Calculated properties

Cs2NaCoC6N6 (Fm-3m, No. 225) was studied in rSCAN, where its volume equals 20 Å³/atom.

the gallium aluminum indium nitride Ga4AlInN6 (R3, No. 146) was studied in LMBJ, where its calculated band gap equals 2.9 eV.

C5H5FBrN (P21/m) (at 3 GPa) was studied in r2SCAN+D4, where its volume equals 10 Å³/atom.

the Zr-Ir-Ni-Sn compound ZrIrNiSn (R3m, No. 160) (+2.4% [11-20] uniaxial strain) was studied in LDA (VWN), where its density of states within about 0.2 eV of the Fermi level equals 0.789 states/eV per atom and its mean Fermi velocity equals 2.977 10⁵ m/s.